{"formula": "ordered Mg₀.₅Cd₀.₅Te", "sg": "#6", "xc": "r2SCAN+rVV10", "rms displacement along one axis at 0 K (Mg) [Å]": 0.064, "rms displacement along one axis at 0 K (Cd) [Å]": 0.049, "rms displacement along one axis at 0 K (Te) [Å]": 0.045}
{"formula": "ordered Sr₀.₃₇₅Ca₀.₆₂₅Te", "sg": "#166", "xc": "r2SCAN+rVV10", "rms displacement along one axis at 0 K (Sr) [Å]": 0.045, "rms displacement along one axis at 0 K (Ca) [Å]": 0.055, "rms displacement along one axis at 0 K (Te) [Å]": 0.041}
{"formula": "YLiS₂", "sg": "#166", "xc": "DFT (r2SCAN)", "rms displacement along one axis at 0 K (Li) [Å]": 0.118, "rms displacement along one axis at 0 K (Y) [Å]": 0.040, "rms displacement along one axis at 0 K (S) [Å]": 0.052}
{"formula": "Ta₂MnS₆", "sg": "#12", "xc": "r2SCAN+rVV10", "rms displacement along one axis at 0 K (Mn) [Å]": 0.046, "rms displacement along one axis at 0 K (Ta) [Å]": 0.031, "rms displacement along one axis at 0 K (S) [Å]": 0.048}
{"formula": "AuSe2O5", "sg": "C2/c", "xc": "r2SCAN+rVV10", "rms displacement along one axis at 0 K (Au) [Å]": 0.036, "rms displacement along one axis at 0 K (Se) [Å]": 0.041, "rms displacement along one axis at 0 K (O) [Å]": 0.064}
{"formula": "α-Cs2MoO4", "sg": "Pnma", "xc": "DFT (r2SCAN)", "rms displacement along one axis at 0 K (Cs) [Å]": 0.051, "rms displacement along one axis at 0 K (Mo) [Å]": 0.043, "rms displacement along one axis at 0 K (O) [Å]": 0.083}
{"formula": "RbPSeS₂", "sg": "#71", "xc": "r2SCAN+rVV10", "rms displacement along one axis at 0 K (Rb) [Å]": 0.058, "rms displacement along one axis at 0 K (P) [Å]": 0.053, "rms displacement along one axis at 0 K (Se) [Å]": 0.051, "rms displacement along one axis at 0 K (S) [Å]": 0.067}
{"formula": "Sr₂BaTe₃", "sg": "#164", "xc": "r2SCAN+rVV10", "rms displacement along one axis at 0 K (Ba) [Å]": 0.041, "rms displacement along one axis at 0 K (Sr) [Å]": 0.046, "rms displacement along one axis at 0 K (Te) [Å]": 0.041}
{"formula": "TaPd2", "sg": "Immm", "xc": "DFT (r2SCAN)", "rms displacement along one axis at 0 K (Ta) [Å]": 0.030, "rms displacement along one axis at 0 K (Pd) [Å]": 0.035}
{"formula": "AuCuF₆", "sg": "#148", "xc": "DFT (r2SCAN)", "rms displacement along one axis at 0 K (Cu) [Å]": 0.038, "rms displacement along one axis at 0 K (Au) [Å]": 0.030, "rms displacement along one axis at 0 K (F) [Å]": 0.066}
{"formula": "ScY₂K₃S₆", "sg": "#12", "xc": "r2SCAN+rVV10", "rms displacement along one axis at 0 K (K) [Å]": 0.059, "rms displacement along one axis at 0 K (Y) [Å]": 0.040, "rms displacement along one axis at 0 K (Sc) [Å]": 0.047, "rms displacement along one axis at 0 K (S) [Å]": 0.052}
{"formula": "Pt2Ga3", "sg": "P-3m1", "xc": "DFT (r2SCAN)", "rms displacement along one axis at 0 K (Pt) [Å]": 0.033, "rms displacement along one axis at 0 K (Ga) [Å]": 0.043}
{"formula": "Heusler SnTiCo₂", "xc": "DFT (r2SCAN)", "rms displacement along one axis at 0 K (Co) [Å]": 0.040, "rms displacement along one axis at 0 K (Ti) [Å]": 0.040, "rms displacement along one axis at 0 K (Sn) [Å]": 0.032}
{"formula": "VMg₂Y₃S₈", "sg": "#166", "xc": "DFT (r2SCAN)", "rms displacement along one axis at 0 K (Y) [Å]": 0.042, "rms displacement along one axis at 0 K (Mg) [Å]": 0.059, "rms displacement along one axis at 0 K (V) [Å]": 0.047, "rms displacement along one axis at 0 K (S) [Å]": 0.052}
{"formula": "AlLaTe₂", "sg": "#6", "xc": "r2SCAN+rVV10", "rms displacement along one axis at 0 K (La) [Å]": 0.035, "rms displacement along one axis at 0 K (Al) [Å]": 0.060, "rms displacement along one axis at 0 K (Te) [Å]": 0.038}
{"formula": "In₂BaO₄", "sg": "#62", "xc": "DFT (r2SCAN)", "rms displacement along one axis at 0 K (Ba) [Å]": 0.034, "rms displacement along one axis at 0 K (In) [Å]": 0.033, "rms displacement along one axis at 0 K (O) [Å]": 0.056}